Na4O12I3Br (space group R3) was studied in DFT-r2SCAN (remark: doubtful: it includes the strain energy of another functional's geometry), where its alloy formation enthalpy from the P213 parent compounds NaO3Br and NaO3I equals 3.225 meV/atom.